Calculations on CaFeV(P2O7)2 [#1] with r2SCAN+U yield an EFG Vzz (V) of -8.65 ×10²¹ V/m², a V-site field-gradient asymmetry parameter of 0.23, an absolute value of eQV_zz/h at the vanadium nucleus of 10.9 MHz and a V NQR frequency ν_NQR (highest line) of 2.32 MHz.
Calculations on MgIn9Ga2 [#123] with DFT (r2SCAN) yield an EFG Vzz (Ga) of 0.54 ×10²¹ V/m², a Ga-site field-gradient asymmetry parameter of 0.00, an absolute value of eQV_zz/h at the gallium nucleus of 2.24 MHz and a Ga NQR frequency ν_NQR (highest line) of 1.12 MHz.